* amorphous InGaZnO₄ with a low mass density of 5.24 g cm⁻³, In atom (with a share of the trapped electrons; neighbours O at 2.12, 2.14, 2.39 and 2.43 Å; nearest metal Ga at 2.64 Å; 1.92 Å from the defect) at an O vacancy (charge 0; the missing O was bonded to 1 In, 1 Ga and 2 Zn; nearest metals Ga at 1.5 Å, In at 1.9 Å, Zn at 2.4 Å, Zn at 2.5 Å and Zn at 3.6 Å): LAK on r²SCAN geometries (remark: such values missed their lab check, which had only other elements; a learned potential made the glass) quadrupole coupling constant C_Q of ¹¹⁵In -373 MHz, asymmetry parameter of the nuclear quadrupole interaction 0.53